With r2SCAN+rVV10, we obtain for Ni-site Au (AuNi) in tetragonal FeNiZn2 [P4/mmm] (substitution level 1/8) a density of states within about 0.4 eV of the Fermi level of 0.477 states/eV per atom, a spin polarisation near the Fermi level of -37.15 %, a net spin moment of the cell of 19.9 μB and a largest spin moment on one atom of 2.824 μB.
With DFT-HSE06, we obtain for rhombohedral Ir2CoAl4 [R-3m] a density of states within about 0.4 eV of the Fermi level of 0.392 states/eV per atom.